## amorphous In-Ga-O with In:Ga = 1:5, O atom (bonded to 3 Ga; to 2 Ga without the defect; 2.45 Å from the defect) at interstitial H (charge -1; as H on metal; nearest metals Ga at 1.6 Å, Ga at 2.3 Å, Ga at 2.4 Å, Ga at 2.9 Å and In at 3.2 Å)
LAK on r2SCAN geometries results
remark: such values missed their lab check; a learned potential made the glass; usually not the lowest form at this charge
¹⁷O quadrupolar coupling constant C_Q: 5.78 MHz

## amorphous In-Ga-Zn oxide (In:Ga:Zn = 1:4:1), O atom (bonded to 1 In and 2 Ga; 3.55 Å from the defect) at interstitial H (charge +1; as a hydroxyl; nearest metals Ga at 2.4 Å, Ga at 2.4 Å, Ga at 2.8 Å, Zn at 2.9 Å and Ga at 3.0 Å)
LAK on r2SCAN geometries results
remark: such values missed their lab check; a learned potential made the glass
¹⁷O quadrupolar coupling constant C_Q: 5.85 MHz

## amorphous Ga₂O₃, O atom (bonded to 3 Ga; 3.33 Å from the defect) (the higher in coupling of 2 such) at an O vacancy holding one H (charge +1; as H on metal; the missing O was bonded to 3 Ga; nearest metals Ga at 1.8 Å, Ga at 2.1 Å, Ga at 2.4 Å, Ga at 3.2 Å and Ga at 3.5 Å)
LAK on r2SCAN geometries results
remark: such values missed their lab check; a learned potential made the glass
¹⁷O quadrupolar coupling constant C_Q: 4.70 MHz

## amorphous In-Ga-Zn-O (In:Ga:Zn = 3:2:1), O atom (bonded to 1 In and 2 Ga at 1.84 to 2.08 Å), defect-free, quenched sample 3
LAK on r2SCAN geometries results
remark: such values missed their lab check; a learned potential made the glass
¹⁷O quadrupolar coupling constant C_Q: 3.75 MHz